| formula | symmetry | system | functional | remark | electron effective mass [m_e] | experimental value |
|---|---|---|---|---|---|---|
| MoO6W | P21 | +3% strain along [100], no Poisson relaxation | DFT-PBEsol | doubtful | 0.37 | - |
| Sb2Ge3O9 | - | sheet, +1.5% uniaxial strain in its plane, at right angles to a shortest lattice vector, other dimensions held | DFT-PBEsol | doubtful | 5.31 | - |
| Cd4SSe2Te | Pm | - | DFT-PBEsol | - | 0.06 | - |
| SnGeO4 | Pmn21 | +3.38% shear strain between [001] and [100] | GLLB-SC | - | 0.23 | - |
| AlAsGa3P3 | Cm | +2% biaxial strain parallel to (001) | DFT-r2SCAN | doubtful | 0.24 | - |
| zinc-blende InP | F-43m | - | PBE+D4 | - | 0.05 | electron mass = 0.079 m_e (interband magnetooptic transitions) |
| MgBi2TiO6 | R3 | +1.6% biaxial strain in the (0001) plane | RPBE | - | 0.93 | - |
| La5O9Y | R3 | - | DFT-PBEsol | - | 1.19 | - |
| BN3Sc2 | P63mc | - | BLYP | - | 0.34 | - |
| Sr2CdWO6 | Imm2 | - | DFT-r2SCAN | doubtful | 2.14 | - |
| Mo2S6W | Cm | +3% biaxial strain parallel to (001) | GFN1-xTB (tight binding) | doubtful | 0.70 | - |
| AsSb3Se2Te4 | Pm | - | PBE+D3(BJ) | doubtful: the gap is so narrow that the bands may be inverted | 0.17 | - |
| CdO6Zn5 | Pmm2 | - | DFT-PBEsol | - | 0.09 | - |
| GaIn2N6Sc3 | Cm | - | DFT-PBE | - | 0.28 | - |
| AlLiSe2 | R-3m | - | PBE+D3(BJ) | - | 0.41 | - |
| S3Se5Sn3Ti | P3m1 | +0.5% biaxial strain parallel to (0001) | DFT-r2SCAN | doubtful | 0.83 | - |
| GeOs4Si3 | R3 | - | DFT-PBEsol | doubtful | 1.25 | - |
| GeO8SiSnTi | I-4m2 | at p = 10 GPa | revTPSS | - | 0.46 | - |
| Al6GaN7 | R3m | at p = 10 GPa | PBE+D3 | - | 0.38 | - |
| β-Br4Si | - | - | DFT-r2SCAN | - | 0.69 | - |
| Al2As3In | Cm | - | DFT-PBEsol | - | 0.08 | - |
| CO4Sn | C2 | - | optB88-vdW | - | 0.44 | - |
| C2SiZr | P63mc | - | DFT-r2SCAN | - | 0.50 | - |
| O4TiZr | P-4m2 | at p = 2.5 GPa | rSCAN | doubtful | 1.12 | - |
| Ge4SSe2Te | Pm | uniaxial strain ε = -1% along [010] | DFT (LDA) | doubtful | 0.24 | - |
| Bi2FeO6Sc | R3 | - | DFT-PBEsol | doubtful | 3.48 | - |
| Ge3N8Si3 | C2 | - | DFT (LDA) | - | 0.44 | - |
| AlGaSb2 | Pm | - | DFT-PBEsol | - | 0.04 | - |
| HfO6Pb2Zr | P4mm | - | RPBE | - | 0.34 | - |
| MgO3Si | Imm2 | initially of Imm2 symmetry | DFT-PBEsol | - | 0.37 | - |
| AlO4ScZn | R3m | -1.5% biaxial strain parallel to (0001) | DFT-PBE | - | 0.42 | - |
| GaTe | - | sheet | PW91 | - | 0.28 | - |